When Re_5 on clean rutile TiO2(110) (putative global minimum, unreacted with the surface) is calculated with rev-vdW-DF2 (remark: the same calculation in r2SCAN+rVV10 missed its lab check; depends on the slab's thickness), the formation energy per atom with respect to bulk metal is 2.64 eV, the Eb/n relative to isolated gas-phase atoms (positive = bound) is 5.45 eV and the energy to split into supported clusters of 3 and 2 atoms is 3.16 eV.

When a 2-atom Pd cluster on α-cristobalite SiO2(101) with 2.4 OSiMe3 and 2.4 OH per nm² (lowest form found, unreacted with the surface) is calculated with r2SCAN+rVV10 (remark: this method missed its lab check; may include a change of the surface itself; an atom lies within the surface; rests on an intact structure that is metastable against reacting with the surface; this method wrongly makes the bulk metal magnetic), the formation energy per atom with respect to bulk metal is 2.42 eV.

We ran r2SCAN+rVV10 on a 6-atom Ir cluster on bare monoclinic ZrO2(-111) (lowest form found, unreacted with the surface) (remark: this method missed its lab check; the program warned about an electronic state) and found that its formation energy per atom with respect to bulk metal is 2.44 eV and its Eb/n relative to isolated gas-phase atoms (positive = bound) is 5.13 eV.

When 4-atom Ti cluster on CH3-covered Si(111) with full coverage of one CH3 on each top-layer Si atom (putative global minimum, unreacted with the surface) is calculated with rev-vdW-DF2 (remark: the same calculation in r2SCAN+rVV10 missed its lab check; a much lower form may have been missed; rests on an intact structure that is metastable against reacting with the surface; the flat form may be barely stable, or a saddle), the formation energy per atom with respect to bulk metal is 2.78 eV and the Eb/n relative to isolated gas-phase atoms (positive = bound) is 2.61 eV.

We ran rev-vdW-DF2 on a 3-atom Rh cluster on hydroxylated monoclinic HfO2(-111), with 2.3 terminal OH and 2.3 bridging OH per nm² (putative global minimum, unreacted with the surface) (remark: the same calculation in r2SCAN+rVV10 missed its lab check; rests on an intact structure that is metastable against reacting with the surface) and found that its formation energy per atom with respect to bulk metal is 2.70 eV and its Eb/n relative to isolated gas-phase atoms (positive = bound) is 3.41 eV.